Relaxed structures from a DFT study of these cases:
- an O vacancy with 2 N in place of 2 O beside it near the interface of amorphous SiO2 on amorphous InGaZnO4
- an O vacancy near the interface of amorphous SiO2 on amorphous InGaZnO4

They can include metastable forms and reference structures, such as a clean host or a free molecule. Learned potentials proposed many of the starting structures, and made any amorphous part.

A periodic cell (Ga20In20N2O147Si35Zn20, charge -2), relaxed in r2SCAN:
244
Lattice="11 0 0 0 11 0 0 0 26.3236" pbc="T T T"
O 6.795 4.452 0.042
Si 9.232 10.024 0.14
O 7.538 9.911 0.227
O 6.655 1.807 0.412
O 4.642 10.05 0.388
O 9.673 0.494 0.484
Zn 8.805 2.118 0.643
Zn 0.426 5.701 0.594
O 1.565 7.345 0.589
O 4.585 3.636 0.717
Ga 6.191 0.09 0.812
In 5.363 5.726 0.977
O 9.514 5.928 1.02
O 1.905 10.191 0.955
O 6.67 7.349 1.142
O 9.952 8.974 1.164
In 1.929 1.256 1.776
Ga 0.927 8.712 1.925
In 8.643 7.488 1.954
Zn 3.026 3.802 2.082
O 9.248 3.111 2.24
O 1.137 4.671 2.192
O 6.015 10.874 2.603
O 4.319 5.469 2.75
Zn 4.491 9.512 2.66
O 2.678 8.516 2.919
Ga 10.839 3.557 2.993
O 10.898 7.395 3.03
O 6.078 2.897 3.226
O 3.38 0.112 3.312
Zn 7.907 2.579 3.488
O 0.474 9.979 3.486
O 3.428 2.897 3.741
O 8.159 8.586 3.65
O 0.747 2.16 3.796
Zn 3.704 7.075 3.782
Ga 5.527 4.529 3.855
Zn 0.847 5.948 3.87
Zn 7.426 10.343 3.878
O 7.014 5.675 3.958
In 4.998 1.3 4.09
O 8.562 0.919 4.206
O 5.162 8.328 4.239
Ga 2.203 9.969 4.193
O 10.417 4.605 4.532
In 10.613 0.628 4.718
In 10.04 8.38 4.702
Zn 6.872 7.484 4.859
O 2.434 6.158 4.954
Ga 2.391 2.185 5.095
In 8.448 5.021 5.391
O 6.244 10.966 5.35
O 1.664 0.473 5.522
O 7.366 3.24 5.65
O 4.854 4.67 5.566
O 2.743 9.062 5.721
O 8.697 7.032 5.841
Zn 5.041 9.382 5.95
O 9.802 10.052 5.863
O 4.076 1.73 5.986
O 0.234 7.302 6.111
In 7.941 1.234 6.337
O 10.101 1.933 6.342
Zn 10.895 3.716 6.327
Ga 3.174 4.961 6.278
O 1.896 3.546 6.393
Ga 1.988 7.571 6.495
Ga 5.752 3.624 6.828
O 6.263 8.018 6.932
O 9.521 4.859 7.321
In 2.137 10.53 7.345
Ga 9.986 6.777 7.427
O 3.001 6.368 7.456
O 6.18 1.926 7.579
O 4.321 10.17 7.618
Ga 4.581 1.013 7.696
O 6.681 5.008 7.749
Zn 9.974 9.98 7.762
O 4.096 3.932 7.963
Ga 7.472 8.942 7.952
O 7.904 10.775 7.959
O 1.665 8.68 8.227
Zn 10.471 1.76 8.327
O 9.187 8.26 8.307
O 2.83 1.275 8.434
Zn 5.689 6.652 8.362
O 0.369 0.057 8.453
O 8.603 2.26 8.501
Ga 2.468 3.085 8.451
Ga 8.016 4.026 8.638
O 0.637 3.325 8.824
O 0.314 6.303 8.77
Ga 7.065 1.253 9.308
In 2.282 6.988 9.399
O 4.381 7.615 9.483
Ga 10.775 4.782 9.601
O 5.203 0.669 9.674
O 6.825 8.89 9.698
In 4.796 9.6 9.759
O 6.712 3.188 9.899
Zn 4.96 4.059 9.887
O 8.947 4.936 9.965
Zn 0.971 9.646 9.962
O 3.224 3.104 10.299
O 6.181 5.931 10.497
O 3.349 5.649 10.646
O 2.888 10.119 10.743
O 10.323 10.271 10.786
In 3.156 1.144 10.867
In 8.416 9.46 10.894
O 7.767 0.604 10.957
O 1.383 8.034 11.124
Ga 7.879 5.821 11.238
O 0.503 5 11.305
Ga 4.717 6.709 11.332
O 9.752 2.517 11.381
Zn 2.328 4.273 11.532
Ga 10.538 0.876 11.709
In 7.711 2.668 11.737
O 8.92 7.284 11.665
O 1.251 1.558 11.876
O 4.731 8.459 12.064
O 5.693 2.512 12.344
In 0.152 6.892 12.351
Zn 10.545 3.827 12.563
O 7.608 4.626 12.616
In 2.676 8.947 12.717
O 7.541 9.397 12.808
O 3.573 1.106 12.993
O 4.528 5.676 13.106
O 9.908 0.048 13.312
Zn 7.869 0.234 13.373
O 2.157 6.862 13.424
Si 5.071 1.515 13.502
O 2.385 4.153 13.471
Ga 5.736 9.175 13.523
O 5.892 0.107 13.593
O 10.206 5.486 13.625
Zn 8.489 7.863 13.582
O 10.384 8.388 13.658
O 1.341 10.179 13.766
In 1.847 1.965 13.915
O 8.172 2.068 13.941
In 5.932 4.18 13.887
Si 3.069 5.597 13.906
O 10.818 2.664 14.104
Si 10.791 9.897 14.089
O 6.598 7.739 14.439
O 4.048 9.224 14.503
O 5.06 2.488 14.77
Si 9.411 2.506 14.908
Si 9.712 5.405 15.157
O 8.615 6.609 15.399
O 9.025 3.984 15.479
O 6.316 5.26 15.539
O 3.363 5.631 15.503
Si 6.959 6.691 15.632
O 10.28 10.019 15.64
O 2.076 1.964 15.906
O 10.985 5.615 16.116
Si 4.024 9.679 16.071
O 9.651 1.525 16.17
O 5.337 10.595 16.287
O 2.704 10.479 16.523
O 7.845 10.722 16.553
Si 9.443 10.988 16.62
Si 3.534 5.106 17.025
Si 2.438 0.988 17.104
O 4.348 3.734 17.071
O 6.628 7.339 17.076
O 4.204 8.427 17.064
Si 6.46 0.18 17.269
O 6.279 1.785 17.398
O 2.034 4.935 17.642
Si 0.511 5.481 17.623
Si 4.923 2.519 17.938
Si 5.222 7.476 17.877
O 3.752 1.406 17.979
O 4.392 6.101 17.985
O 9.937 10.729 18.131
O 1.245 0.956 18.199
O 0.464 6.99 18.227
O 10.526 4.521 18.488
O 6.373 10.558 18.768
Si 10.898 0.688 19.014
O 10.035 2.034 19.265
O 5.673 8.084 19.317
O 5.312 3.069 19.419
O 2.491 8.113 19.555
Si 1.055 7.37 19.671
Si 10.3 3.54 19.758
Si 5.761 9.606 19.914
O 4.218 9.964 20.283
O 3.086 4.004 20.401
O 0.241 10.998 20.426
O 1.262 5.993 20.468
O 0.063 8.366 20.474
O 0.626 3.485 20.667
Si 4.664 3.842 20.67
O 9.069 4.045 20.701
O 5.238 5.35 20.848
Si 3.234 8.807 20.828
Si 1.735 4.573 21.06
Si 0.514 9.688 21.317
O 6.57 9.74 21.296
O 4.003 7.654 21.666
O 2.081 9.524 21.706
O 4.915 3.001 22.026
Si 4.962 6.405 22.053
Si 8.767 3.906 22.289
O 6.428 6.971 22.404
O 7.482 2.971 22.54
O 1.874 4.784 22.627
O 10.713 9.809 22.69
Si 6.633 10.331 22.828
O 5.97 0.805 22.888
O 8.835 7.998 22.865
Si 6.035 2.405 23.026
O 10.099 3.364 23.029
O 8.47 5.366 22.975
O 8.226 10.564 23.089
Si 7.788 6.83 23.224
O 4.311 5.6 23.296
Si 9.337 9.448 23.42
Si 2.857 5.059 23.897
O 5.997 9.354 23.925
O 5.737 2.859 24.546
Si 10.505 3.385 24.611
O 2.263 6.409 24.616
N 2.929 3.722 24.839
O 7.504 6.84 24.827
O 0.638 2.256 24.893
O 9.6 9.415 24.999
Si 2.277 2.27 25.06
O 10.815 4.884 25.177
O 2.804 8.995 25.164
O 9.061 3.109 25.349
N 3.006 0.863 25.43
In 8.617 5.205 25.682
Si 2.71 7.471 25.731
In 6.107 8.373 25.706
Si 5.84 3.121 26.142
Si 3.04 10.34 26.068
O 4.274 7.131 26.167

A periodic cell (Ga20In20N2O147Si35Zn20, charge -1, net moment 1 μB), relaxed in r2SCAN:
244
Lattice="11 0 0 0 11 0 0 0 26.3236" pbc="T T T"
O 6.756 4.49 -0.002
Si 9.263 10.052 0.136
O 7.57 9.922 0.198
O 4.683 10.1 0.332
O 6.665 1.833 0.389
O 9.69 0.52 0.513
O 1.55 7.42 0.508
Zn 8.772 2.124 0.615
Zn 0.426 5.772 0.558
O 4.582 3.626 0.73
Ga 6.231 0.108 0.774
In 5.308 5.759 0.896
O 1.954 10.226 0.895
O 9.506 5.97 1.053
O 6.598 7.403 1.14
O 9.954 8.99 1.173
In 8.578 7.546 1.911
Ga 0.958 8.746 1.875
In 1.844 1.03 2.074
Zn 3.031 3.897 2.051
O 1.114 4.652 2.129
O 9.124 3.146 2.219
Zn 4.568 9.439 2.603
O 6.077 10.842 2.56
O 4.328 5.451 2.712
Ga 10.745 3.583 2.906
O 2.724 8.481 2.859
O 0.009 7.471 3.068
O 6.074 2.874 3.201
O 0.691 10.258 3.198
O 3.473 0.011 3.287
Zn 7.902 2.47 3.516
O 3.287 2.677 3.527
O 0.619 2.096 3.551
O 8.178 8.555 3.686
Ga 5.58 4.534 3.796
Zn 3.709 7.051 3.772
O 7.042 5.663 3.933
Zn 0.845 5.918 3.875
Zn 7.403 10.292 3.902
In 5.03 1.252 4.012
O 5.17 8.296 4.231
Ga 2.253 9.895 4.151
O 8.589 0.814 4.275
O 10.394 4.566 4.497
In 10.668 0.595 4.697
In 10.007 8.192 4.759
O 2.451 6.134 4.92
Zn 6.844 7.435 4.88
Ga 2.51 2.226 5.134
O 6.179 10.942 5.319
O 1.782 0.548 5.442
In 8.425 4.965 5.381
O 4.817 4.627 5.476
O 7.328 3.173 5.622
O 2.677 9.023 5.698
O 10.552 9.834 5.812
O 4.233 1.906 5.936
O 8.637 6.983 5.87
Zn 5.037 9.348 5.948
O 0.225 7.013 6.095
O 10.127 1.872 6.336
O 1.881 3.567 6.314
Zn 10.882 3.667 6.323
Ga 3.181 4.984 6.275
In 7.93 1.237 6.376
Ga 1.926 7.538 6.496
Ga 5.66 3.526 6.746
O 6.223 7.954 6.926
O 9.468 4.783 7.297
In 2.021 10.492 7.274
O 3.045 6.399 7.434
Ga 10.011 6.65 7.482
O 8.161 10.527 7.546
Ga 4.513 0.986 7.639
O 6.144 1.847 7.627
O 4.264 10.158 7.575
O 6.607 4.932 7.683
Zn 10.037 9.838 7.677
O 4.028 3.921 7.912
Ga 7.521 8.829 7.888
O 1.591 8.623 8.176
O 2.766 1.265 8.267
Zn 10.382 1.675 8.349
Zn 5.644 6.612 8.336
O 9.217 8.126 8.31
Ga 2.409 3.051 8.432
O 0.335 0.003 8.482
O 8.506 2.225 8.474
Ga 7.979 4.033 8.598
O 0.574 3.257 8.771
O 0.364 6.175 8.771
Ga 6.843 1.457 9.413
In 2.286 6.969 9.388
O 4.358 7.633 9.483
Ga 10.777 4.692 9.646
O 6.835 9.052 9.605
O 5.059 0.707 9.702
In 4.765 9.616 9.724
Zn 4.858 4.122 9.836
O 6.639 3.294 9.931
O 8.943 4.909 9.935
Zn 0.933 9.651 9.975
O 3.146 3.064 10.248
O 6.251 6.071 10.436
O 3.455 5.585 10.585
O 2.845 10.12 10.732
O 10.309 10.314 10.847
O 7.686 0.689 10.874
In 3.143 1.135 10.92
In 8.364 9.603 10.88
O 1.38 8.012 11.085
Ga 7.909 5.847 11.211
O 0.527 4.986 11.319
Ga 4.76 6.74 11.312
O 9.766 2.528 11.407
Zn 2.357 4.278 11.524
O 8.946 7.304 11.652
Ga 10.564 0.898 11.788
In 7.735 2.683 11.794
O 1.265 1.593 11.934
O 4.746 8.5 12.04
In 0.129 6.914 12.335
O 5.71 2.52 12.351
Zn 10.571 3.842 12.6
O 7.602 4.658 12.592
In 2.681 8.947 12.709
O 7.557 9.467 12.806
O 3.594 1.115 13.02
O 4.549 5.723 13.08
O 9.914 0.07 13.38
O 2.169 6.878 13.391
Si 5.091 1.54 13.522
O 2.43 4.176 13.457
Zn 8.492 7.895 13.541
Ga 5.741 9.205 13.515
O 5.917 0.138 13.646
Zn 7.895 0.224 13.619
O 10.219 5.507 13.631
O 10.387 8.401 13.674
O 1.352 10.173 13.754
In 5.936 4.221 13.884
Si 3.094 5.63 13.893
In 1.888 2.021 13.959
O 8.2 2.104 13.983
O 10.845 2.691 14.131
Si 10.812 9.899 14.121
O 6.621 7.763 14.397
O 4.061 9.238 14.496
O 5.064 2.534 14.772
Si 9.445 2.548 14.95
Si 9.732 5.452 15.171
O 8.629 6.649 15.396
O 9.058 4.026 15.51
O 6.332 5.3 15.529
O 3.39 5.656 15.486
Si 6.975 6.732 15.614
O 10.327 10.033 15.679
O 2.091 2.024 15.943
O 0.006 5.677 16.121
Si 4.034 9.705 16.065
O 9.693 1.552 16.196
O 5.358 10.605 16.283
O 2.722 10.529 16.495
O 7.869 10.768 16.494
Si 9.473 0.013 16.637
Si 3.556 5.132 17.015
O 6.627 7.403 17.041
Si 2.454 1.02 17.121
O 4.364 3.757 17.065
O 4.192 8.459 17.067
Si 6.485 0.203 17.252
O 6.291 1.805 17.385
O 2.055 4.97 17.629
Si 0.536 5.526 17.627
Si 4.943 2.546 17.937
Si 5.231 7.513 17.864
O 3.77 1.432 17.994
O 4.42 6.127 17.968
O 1.253 0.954 18.202
O 0.505 7.028 18.246
O 9.921 10.762 18.16
O 10.547 4.567 18.49
O 6.431 10.572 18.745
Si 10.904 0.721 19.027
O 10.054 2.078 19.259
O 5.697 8.111 19.303
O 5.346 3.108 19.41
O 2.536 8.148 19.566
Si 1.1 7.407 19.688
Si 10.318 3.582 19.757
Si 5.808 9.632 19.898
O 4.272 10.004 20.28
O 0.248 0.045 20.444
O 3.109 4.036 20.373
O 1.303 6.036 20.499
O 0.108 8.408 20.485
O 0.645 3.522 20.663
Si 4.685 3.88 20.656
O 9.089 4.082 20.709
Si 3.278 8.857 20.831
O 5.253 5.388 20.853
Si 1.766 4.597 21.053
Si 0.553 9.733 21.322
O 6.633 9.767 21.273
O 4.041 7.705 21.68
O 2.126 9.59 21.698
O 4.925 3.034 22.014
Si 4.988 6.445 22.058
Si 8.786 3.944 22.295
O 6.458 7 22.415
O 7.494 3.02 22.557
O 1.92 4.753 22.629
O 10.757 9.841 22.7
Si 6.673 10.364 22.802
O 6.005 0.837 22.854
O 8.869 8.031 22.882
Si 6.045 2.435 23.009
O 10.116 3.394 23.037
O 8.497 5.4 22.997
O 8.26 10.593 23.101
Si 7.819 6.866 23.233
O 4.332 5.645 23.306
Si 9.38 9.482 23.424
Si 2.859 5.149 23.894
O 6.008 9.398 23.891
O 5.702 2.864 24.532
O 2.244 6.549 24.5
Si 10.511 3.445 24.618
O 7.524 6.887 24.84
O 0.661 2.343 24.941
N 2.892 3.894 24.958
O 9.661 9.458 25.002
Si 2.295 2.405 25.119
O 2.831 9.111 25.106
O 10.794 4.958 25.169
O 9.073 3.157 25.361
N 3.05 1.017 25.521
Si 2.695 7.577 25.644
In 8.608 5.237 25.702
In 6.101 8.412 25.659
Si 3.089 10.442 26.036
Si 5.824 3.134 26.122
O 4.247 7.192 26.105

A periodic cell (Ga20In20N2O147Si35Zn20, charge -1, net moment 1 μB), relaxed in r2SCAN:
244
Lattice="11 0 0 0 11 0 0 0 26.3236" pbc="T T T"
Si 9.191 10.018 0.134
O 7.488 9.923 0.181
O 9.61 0.507 0.414
O 6.597 1.841 0.435
O 4.576 10.177 0.395
Zn 0.38 5.747 0.518
O 1.493 7.409 0.534
Zn 8.732 2.114 0.628
Ga 6.179 0.109 0.815
O 4.521 3.645 0.765
In 5.25 5.785 0.886
O 9.476 5.965 0.983
O 6.572 7.39 1.129
O 1.842 10.204 1.14
O 9.875 8.996 1.213
O 1.107 4.59 2.042
In 8.562 7.467 1.958
Ga 0.871 8.647 1.959
In 2.108 1.159 2.054
O 9.034 3.275 2.138
Zn 3.043 4.049 2.155
O 6.079 10.787 2.598
Zn 4.609 9.364 2.696
Ga 10.718 3.525 2.791
O 4.355 5.47 2.759
O 2.723 8.423 2.903
O 10.899 7.311 3.021
O 0.414 1.835 3.052
O 5.98 2.862 3.221
O 3.482 10.971 3.331
O 3.083 2.59 3.454
Zn 7.857 2.581 3.47
O 0.497 9.853 3.546
O 8.169 8.536 3.677
Ga 5.645 4.561 3.822
O 7.105 5.68 3.923
Zn 0.833 5.876 3.893
Zn 3.719 7.034 3.861
Zn 7.523 10.309 3.881
In 5.119 1.161 4.079
O 8.564 0.935 4.16
Ga 2.248 9.836 4.162
O 5.195 8.255 4.302
O 10.487 4.458 4.442
In 10.632 0.61 4.613
In 10.066 8.348 4.7
O 2.436 6.086 4.944
Zn 6.929 7.451 4.935
Ga 2.576 2.159 5.204
In 8.539 4.968 5.348
O 1.689 0.539 5.416
O 6.32 10.89 5.359
O 4.84 4.573 5.484
O 7.397 3.216 5.576
O 2.735 9.054 5.739
O 8.741 6.979 5.833
O 9.801 10.064 5.816
O 4.233 1.758 5.919
Zn 5.111 9.339 5.994
O 0.261 7.26 6.094
In 8.011 1.214 6.317
O 10.18 1.915 6.25
O 1.949 3.536 6.316
Zn 10.962 3.694 6.325
Ga 3.219 4.97 6.304
Ga 1.983 7.577 6.554
Ga 5.787 3.591 6.777
O 6.318 7.983 6.967
O 9.585 4.825 7.276
In 2.15 10.537 7.302
Ga 10.018 6.745 7.425
O 3.058 6.39 7.452
O 6.231 1.909 7.551
O 4.339 10.161 7.597
Ga 4.647 0.986 7.728
O 6.71 4.97 7.707
Zn 10.001 9.97 7.721
O 4.117 3.938 7.931
Ga 7.517 8.925 7.988
O 7.941 10.761 7.954
O 1.694 8.677 8.226
O 2.874 1.29 8.321
Zn 10.524 1.753 8.274
O 9.239 8.245 8.283
O 0.402 0.05 8.405
O 8.657 2.249 8.425
Zn 5.735 6.622 8.392
Ga 2.523 3.083 8.496
Ga 8.046 4.004 8.618
O 0.368 6.279 8.748
O 0.686 3.323 8.782
Ga 7.128 1.23 9.277
In 2.32 6.98 9.418
O 4.413 7.605 9.496
O 5.236 0.658 9.65
Ga 10.816 4.768 9.597
O 6.869 8.884 9.726
In 4.832 9.586 9.781
O 6.766 3.159 9.878
Zn 5.019 4.05 9.895
O 8.981 4.948 9.916
Zn 1.004 9.644 9.959
O 3.279 3.072 10.298
O 6.209 5.906 10.48
O 3.394 5.615 10.636
O 2.919 10.122 10.742
O 10.367 10.291 10.769
O 7.801 0.596 10.92
In 3.202 1.133 10.933
In 8.454 9.481 10.931
O 1.415 8.028 11.122
Ga 7.917 5.803 11.222
O 0.534 4.987 11.301
Ga 4.749 6.693 11.342
O 9.776 2.518 11.37
Zn 2.36 4.255 11.534
Ga 10.577 0.886 11.713
In 7.729 2.619 11.745
O 8.942 7.272 11.668
O 1.288 1.579 11.888
O 4.763 8.454 12.065
O 5.704 2.496 12.336
In 0.179 6.887 12.353
Zn 10.547 3.832 12.564
O 7.642 4.598 12.591
In 2.701 8.934 12.735
O 7.582 9.402 12.842
O 3.598 1.099 13.041
O 4.561 5.672 13.108
O 9.937 0.046 13.305
O 2.188 6.85 13.417
Zn 7.908 0.207 13.498
Si 5.105 1.514 13.521
O 2.423 4.144 13.471
Ga 5.761 9.17 13.533
O 5.924 0.104 13.604
O 10.231 5.488 13.632
Zn 8.514 7.843 13.59
O 10.409 8.386 13.651
O 1.365 10.175 13.768
In 1.866 1.98 13.941
In 5.978 4.181 13.889
Si 3.1 5.59 13.911
O 8.197 2.064 13.956
O 10.836 2.67 14.103
Si 10.814 9.893 14.09
O 6.608 7.732 14.443
O 4.068 9.222 14.507
O 5.117 2.494 14.781
Si 9.437 2.514 14.92
Si 9.732 5.413 15.165
O 8.63 6.615 15.397
O 9.045 3.991 15.485
O 6.338 5.257 15.547
O 3.378 5.624 15.508
Si 6.972 6.692 15.642
O 10.28 10.019 15.634
O 2.084 1.974 15.93
O 10.995 5.631 16.131
Si 4.036 9.687 16.075
O 9.683 1.528 16.176
O 5.34 10.616 16.283
O 2.709 10.482 16.518
O 7.849 10.752 16.535
Si 9.453 10.992 16.62
Si 3.536 5.107 17.036
Si 2.441 0.983 17.119
O 4.343 3.731 17.091
O 6.638 7.34 17.085
O 4.222 8.441 17.074
Si 6.463 0.192 17.271
O 6.279 1.794 17.434
Si 0.51 5.491 17.642
O 2.034 4.95 17.657
Si 5.23 7.479 17.884
O 3.753 1.397 17.998
Si 4.916 2.519 17.963
O 4.396 6.106 17.989
O 9.933 10.727 18.133
O 1.248 0.938 18.212
O 0.456 6.994 18.261
O 10.516 4.535 18.505
O 6.38 10.542 18.758
Si 10.892 0.69 19.016
O 10.035 2.042 19.25
O 5.669 8.078 19.333
O 5.277 3.071 19.454
O 2.474 8.137 19.573
Si 1.042 7.387 19.701
Si 10.261 3.546 19.762
Si 5.764 9.605 19.913
O 4.226 9.971 20.3
O 0.213 0.019 20.443
O 3.025 3.997 20.406
O 1.255 6.027 20.529
O 0.048 8.385 20.5
O 0.558 3.522 20.714
Si 4.6 3.842 20.688
O 8.992 4.01 20.683
Si 3.217 8.834 20.841
O 5.169 5.349 20.884
Si 1.694 4.585 21.088
Si 0.496 9.712 21.334
O 6.587 9.757 21.289
O 3.963 7.673 21.695
O 2.068 9.565 21.718
O 4.822 3.006 22.057
Si 4.92 6.424 22.073
Si 8.697 3.914 22.273
O 6.392 6.988 22.396
O 7.39 3.027 22.592
O 1.863 4.752 22.667
O 10.691 9.835 22.71
O 8.807 8.018 22.845
Si 6.609 10.346 22.818
O 5.935 0.816 22.87
O 8.445 5.39 22.939
Si 5.954 2.413 23.041
O 10.023 3.348 23.013
O 8.191 10.569 23.146
Si 7.764 6.847 23.196
O 4.277 5.639 23.344
Si 9.317 9.452 23.433
Si 2.79 5.19 23.925
O 5.913 9.383 23.893
O 2.2 6.615 24.505
O 5.576 2.795 24.574
Si 10.42 3.439 24.587
O 7.47 6.865 24.802
O 0.586 2.35 24.938
N 2.81 3.946 25.024
O 9.584 9.368 25.015
O 10.736 4.949 25.111
O 2.676 9.218 25.235
Si 2.17 2.498 25.285
O 8.998 3.149 25.349
In 8.537 5.225 25.683
Si 2.626 7.632 25.678
In 6.096 8.397 25.652
N 2.784 1.17 26.101
O 4.186 7.261 26.113
Si 5.754 3.132 26.154
O 6.673 4.498 26.28
Si 2.959 10.461 26.269

A periodic cell (Ga20In20N2O147Si35Zn20), relaxed in r2SCAN:
244
Lattice="11 0 0 0 11 0 0 0 26.3236" pbc="T T T"
O 4.153 2.981 -0.002
O 7.379 9.902 0.04
O 6.33 4.514 0.054
Si 9.032 9.905 0.184
Zn 1.25 5.609 0.331
O 2.526 1.054 0.408
O 6.654 1.887 0.353
O 1.313 7.738 0.382
In 4.639 5.876 0.474
Zn 8.753 1.999 0.633
Ga 6.153 0.172 0.689
O 9.495 0.312 0.731
O 6.027 7.559 1.222
O 9.46 8.739 1.262
O 9.101 5.811 1.423
Ga 0.263 8.506 1.705
O 0.918 4.682 2.139
In 7.894 7.205 2.103
O 8.84 3.149 2.196
In 1.863 0.979 2.332
Zn 4.985 8.862 2.43
O 5.983 10.631 2.436
O 4.362 5.273 2.522
O 3.166 8.148 2.577
Ga 10.497 3.615 2.737
O 0.868 10.023 2.691
Zn 2.676 4.311 2.865
O 0.22 1.929 3.114
O 5.882 2.687 3.136
O 0.057 7.464 3.206
O 3.383 10.862 3.28
Zn 7.739 2.347 3.478
O 2.957 2.533 3.496
Ga 5.615 4.433 3.63
Ga 2.356 9.377 3.659
Zn 3.81 6.817 3.813
O 7.991 8.45 3.769
Zn 7.348 10.232 3.84
O 7.03 5.623 3.856
In 4.934 1.026 3.969
Zn 0.617 5.847 4.04
O 8.492 0.739 4.251
O 5.172 8.075 4.417
O 10.309 4.395 4.484
O 2.471 5.623 4.549
In 10.572 0.652 4.649
In 9.857 8.151 4.733
Zn 6.81 7.308 5.121
Ga 2.531 2.201 5.263
O 4.805 4.55 5.342
In 8.389 4.839 5.334
O 6.134 10.84 5.285
O 1.563 0.687 5.397
O 7.249 3.097 5.519
O 2.442 8.981 5.451
O 10.467 9.83 5.664
O 4.236 1.83 5.88
O 8.624 6.846 5.865
O 0.208 6.899 5.978
Zn 5.032 9.273 5.973
Ga 3.179 4.961 6.209
O 10.006 1.834 6.321
In 7.856 1.183 6.352
O 1.839 3.559 6.363
Zn 10.842 3.585 6.369
Ga 1.786 7.643 6.51
Ga 5.63 3.502 6.673
O 6.258 7.934 7.046
In 1.952 10.521 7.097
O 2.978 6.456 7.227
O 9.438 4.713 7.266
Ga 9.988 6.563 7.426
O 4.153 10.112 7.49
O 8.15 10.506 7.543
Ga 4.48 0.929 7.638
O 6.097 1.83 7.582
O 6.603 4.902 7.595
Zn 10.026 9.821 7.569
O 3.991 3.945 7.828
Ga 7.549 8.826 7.991
O 1.543 8.652 8.087
O 2.717 1.268 8.152
O 9.263 8.094 8.217
Zn 10.306 1.626 8.364
Ga 2.352 3.047 8.371
Zn 5.717 6.575 8.404
O 0.305 10.976 8.402
O 8.45 2.218 8.467
Ga 7.946 4.029 8.582
O 0.389 6.111 8.681
O 0.509 3.216 8.764
In 2.268 6.973 9.321
Ga 6.79 1.495 9.384
O 4.32 7.625 9.425
O 5.01 0.686 9.627
Ga 10.752 4.679 9.637
O 6.855 9.086 9.686
In 4.745 9.595 9.749
Zn 4.796 4.102 9.792
O 6.584 3.329 9.893
O 8.918 4.963 9.873
Zn 0.887 9.71 9.948
O 3.094 3.061 10.174
O 6.268 6.135 10.403
O 3.445 5.572 10.525
O 2.814 10.146 10.708
O 7.614 0.751 10.85
O 10.293 10.442 10.833
In 3.091 1.158 10.919
O 1.342 8.042 10.996
In 8.346 9.749 10.975
Ga 7.919 5.875 11.198
O 0.488 5.028 11.302
Ga 4.743 6.738 11.289
O 9.74 2.603 11.417
Zn 2.309 4.277 11.478
O 8.97 7.305 11.687
Ga 10.555 0.991 11.843
In 7.711 2.676 11.813
O 1.256 1.684 11.937
O 4.752 8.536 11.967
O 5.668 2.565 12.3
In 0.13 6.972 12.33
Zn 10.516 3.946 12.63
O 7.626 4.672 12.567
In 2.676 9.001 12.679
O 7.604 9.527 12.899
O 3.567 1.143 12.998
O 4.559 5.747 13.022
O 2.196 6.927 13.299
O 9.895 0.126 13.405
O 2.436 4.215 13.411
Si 5.074 1.563 13.47
Ga 5.75 9.225 13.471
O 5.909 0.171 13.57
Zn 8.52 7.915 13.561
O 10.414 8.469 13.687
O 1.356 10.248 13.712
O 10.375 5.588 13.76
Si 3.098 5.673 13.833
Zn 7.873 0.241 13.903
In 5.942 4.236 13.866
In 1.884 2.079 13.979
O 8.185 2.162 14.023
O 10.828 2.743 14.103
Si 10.827 9.97 14.132
O 6.578 7.734 14.312
O 4.066 9.277 14.435
O 5.067 2.54 14.729
Si 9.449 2.633 14.96
Si 9.776 5.539 15.266
O 3.372 5.726 15.423
O 8.627 6.72 15.357
O 9.075 4.109 15.514
O 6.358 5.305 15.498
Si 6.964 6.755 15.559
O 10.387 10.138 15.706
O 1.971 2.036 15.973
Si 4.045 9.753 16.008
O 9.739 1.67 16.221
O 5.38 10.65 16.202
O 7.893 10.916 16.315
O 10.896 5.764 16.394
O 2.742 10.583 16.431
Si 9.505 0.13 16.633
O 4.388 3.788 16.902
Si 3.568 5.153 16.935
O 6.608 7.447 16.965
O 4.188 8.508 17.008
Si 2.414 1.029 17.128
Si 6.505 0.272 17.159
O 6.261 1.856 17.379
O 2.098 4.883 17.572
Si 0.608 5.461 17.81
Si 5.217 7.549 17.801
Si 4.902 2.625 17.877
O 4.408 6.16 17.891
O 3.731 1.51 17.96
O 1.257 0.832 18.246
O 9.817 10.899 18.186
O 0.728 6.882 18.565
O 6.566 10.561 18.602
O 10.735 4.456 18.738
Si 10.934 0.624 19.135
O 5.717 8.144 19.221
O 5.216 3.323 19.3
O 10.291 2.027 19.616
O 2.737 8.196 19.672
Si 5.937 9.66 19.785
Si 1.451 7.248 19.951
Si 10.575 3.543 20.069
O 4.445 10.149 20.219
O 0.212 10.71 20.422
Si 4.902 3.952 20.744
O 1.958 5.919 20.709
O 5.085 5.564 20.844
O 0.425 8.106 20.86
Si 3.471 9.029 20.866
O 0.891 3.565 20.987
O 9.387 4.09 21.055
O 6.859 9.728 21.097
O 3.379 3.676 21.164
Si 2.06 4.52 21.522
Si 0.713 9.589 21.468
O 4.339 7.979 21.738
O 2.308 9.738 21.734
O 5.903 3.263 21.783
Si 5.101 6.604 22.088
O 6.673 6.823 22.405
Si 9.16 3.851 22.644
Si 6.852 10.283 22.638
O 6.264 0.794 22.673
Si 6.544 2.349 22.923
O 8.14 2.636 22.894
O 10.927 9.701 22.858
O 2.035 4.885 23.106
O 9.037 7.824 23.093
O 8.418 10.403 23.053
O 10.56 3.51 23.391
O 8.542 5.204 23.389
O 4.384 6.008 23.43
Si 7.901 6.73 23.422
Si 9.517 9.326 23.517
O 6.066 9.316 23.633
Si 2.885 5.85 24.127
O 2.163 7.344 24.174
O 5.98 2.864 24.345
N 3.249 1.287 24.373
Si 10.861 3.707 24.977
O 7.426 6.864 24.991
O 9.69 9.416 25.118
O 2.331 9.752 25.332
O 10.792 5.266 25.42
Si 3.284 0.051 25.462
O 1.248 3.007 25.515
In 5.951 8.523 25.48
Si 2.772 2.343 25.551
Si 2.449 8.158 25.558
O 9.434 3.215 25.672
N 2.95 5.286 25.723
Si 5.738 3.053 25.915
In 8.519 5.163 25.941
O 4.013 7.852 25.975
O 4.715 10.503 26.11
